Q: What does DFT-r2SCAN give for triclinic Zn2In3Ga4 (space group P-1, no. 2)?
A: The mean atomic volume is 21.4 Å^3/atom.

Q: What does DFT-r2SCAN give for Zr5CoAu2 (space group Pbam)?
A: The mean atomic volume is 20.3 Å^3/atom.

Q: What does DFT-r2SCAN give for orthorhombic Fe3Ta2Se8 (space group Pbam, no. 55)?
A: The mean atomic volume is 22.1 Å^3/atom.

Task: estimate the DFT-r2SCAN result for rhombohedral Y4ScAl2 (space group R-3m, no. 166).
Answer: mean atomic volume 26.8 Å^3/atom

Q: What does DFT-r2SCAN give for orthorhombic Ca2Mg3Cu2 (space group Cmmm, no. 65)?
A: The mean atomic volume is 23.4 Å^3/atom.

Task: estimate the DFT-r2SCAN result for hexagonal Ba4Au3Ge5 (space group P-6m2, no. 187).
Answer: mean atomic volume 28.3 Å^3/atom

Q: What does DFT-r2SCAN give for monoclinic MnPd4Zn (space group C2/m, no. 12)?
A: The mean atomic volume is 14.6 Å^3/atom.

Task: estimate the DFT-r2SCAN result for Ba2IrO4 (space group P21/c).
Answer: mean atomic volume 18.3 Å^3/atom